Simulation summary

tetragonal lead titanate, wavelength: 1064
functional: at 1064 nm, r2SCAN carried to HSE06's gap by Miller's rule
d_eff (1064 nm, best phase-matching direction): 0.00 pm/V
squared phase-matched non-linear coefficient over refractive index cubed at 1064 nm: 0.00 pm²/V²
orientationally averaged second-order non-linear coefficient d for a 1064 nm pump: 15.44 pm/V
maximum SHG coefficient d for parallel pump and harmonic polarizations at 1064 nm: 18.07 pm/V